- MoVAlO7 (100) [Pnma]: band alignment (HSE06, as a correction to r²SCAN) barrier for electrons from InP by HSE06 -1.68 eV, barrier for holes from InP by HSE06 4.19 eV, limiting barrier from InP by HSE06 at the most stable face -1.68 eV
- Y3N2 [R-3m]: r²SCAN+D4 shear modulus 50 GPa, Young's modulus 128 GPa
- VSiAs [P4/nmm]: r2SCAN meta-GGA bulk modulus 158 GPa
- Rb2CaC2O6 [R-3m], point defect V(O)⁰: r2SCAN meta-GGA change of the net moment by a vacancy 0.00 μB
- olivine-type MgCaGeO4 (100): r2SCAN meta-GGA adsorption energy of NH3 on a metal or metalloid ion -1.04 eV
- GaTi3C2 MAX phase: DFT-LDA net magnetic moment 0.00 μB per atom
- LaB6 (lanthanum hexaboride) [Pm-3m]: r²SCAN+rVV10 surface energy of the lowest termination of the easiest face 1.86 J/m², work function of the lowest termination of the easiest face 3.89 eV
- CdPd3 [I4/mmm]: r2SCAN meta-GGA volume 15.9 Å³ per atom
- Al2S3 (aluminum sulfide) [R-3m]: r²SCAN+rVV10 formation energy -1.18 eV per atom [experiment: Al2S3 (P61): formation enthalpy = -724 kJ/mol (single crystal, 298 K)]
- AgBiW2O8 (silver bismuth tungstate) [C2/m]: HSE06 hybrid DFT (remark: without LO-TO splitting) highest zone-center phonon frequency 941 cm⁻¹
- CuNiFeGe2 (012) [Pmma]: r2SCAN meta-GGA surface energy 1.51 J/m²
- Zr5HfN3 (170) [Cmmm]: r2SCAN meta-GGA surface energy 2.16 J/m²
- ordered Mg0.8Zn0.2Se [Cmc2_1], point defect V(Zn)⁰, Zn-rich growth conditions: r2SCAN meta-GGA formation energy 4.25 eV
- SnMnI4 [C2/m]: r²SCAN+U formation energy -0.68 eV per atom
- Ti8C5 (01-12) [R-3m]: the study of a molecule's splitting in DFT (r²SCAN, on a path from the gas that only a learned potential relaxed) (remark: on the Ti2C side of (01−12)) barrier to splitting gaseous H2O in r2SCAN 0.00 eV
- MnGa2O4 (manganese gallate) [Fd-3m]: HSE06 hybrid DFT largest atomic moment 4.05 μB, magnetisation 0.00 T, lead of parallel spins over the best other order -24 meV per magnetic atom [experiment: ordered moment = 3.6 μB (spinel, for Mn, Mn2+ on tetrahedral A sites, neutron diffraction)]
- WScSi (21-30) [P-62m]: DFT-LDA surface energy 2.44 J/m²
- TaS2 (tantalum disulfide) [P-6m2]: rev-vdW-DF2 density 7.06 g/cm³, energy above competing phases -6 meV/atom, states at Fermi level 0.80 per eV per atom [experiment: TaS2 (phase not stated): density = 6.86 g/cm³]
- Cu3Ta14S24 [P1]: r²SCAN+rVV10 formation energy -1.18 eV per atom
- Al2PbGe2O8 [P2_1/c]: r²SCAN+rVV10 calculated band gap 4.73 eV
- In6CoY2 [Cmmm]: r2SCAN meta-GGA net magnetic moment 0.00 μB per atom
- V4CrFe3O16 [C2]: r²SCAN+U volume 12.0 Å³ per atom
- Sb2O3 [Fd-3m]: HSE06 hybrid DFT calculated least direct gap 4.65 eV, calculated band gap with spin-orbit coupling 4.44 eV, density 5.09 g/cm³, energy above competing phases -77 meV/atom [experiment: band gap = 4.2 eV (senarmontite), density = 5.5 g/cm³ (senarmontite, 298 K); Sb2O3 (orthorhombic, Pccn): optical gap = 3.3 eV]
- AlNb2C MAX phase: r2SCAN meta-GGA volume 14.5 Å³ per atom
- Hg27S26Br [F-43m]: HSE06 hybrid DFT volume 26.4 Å³ per atom
- Ni2Ge3O8 [C2/m]: HSE06 hybrid DFT volume 10.2 Å³ per atom
- La3Ni2Si3 [Cmcm]: r2SCAN meta-GGA density 6.07 g/cm³, energy above competing phases 53 meV/atom, cohesive energy 5.11 eV/atom, states at Fermi level 0.50 per eV per atom
- SbSe2 [C2/m], (001) surface: r²SCAN+rVV10 semilocal electron affinity 4.05 eV, semilocal ionisation energy 4.96 eV
- cubic indium nitride, point defect B(i): r2SCAN meta-GGA binding energy of one added B atom -1.72 eV, volume that one added B atom takes up 20.9 Å³, change of the cell's net moment with one B atom added 0.00 μB
- Al3O3N [R-3m], interstitial F: r2SCAN meta-GGA change of the cell's net moment with one F atom added 1 μB
- AgTiO(PO4) (silver titanyl phosphate) [Pna2_1]: HSE06 hybrid DFT formation energy -2.29 eV per atom
- InGe63 [P-43m], treated as non-magnetic: r2SCAN meta-GGA density 5.29 g/cm³, cohesive energy 3.85 eV/atom, states at Fermi level 0.085 per eV per atom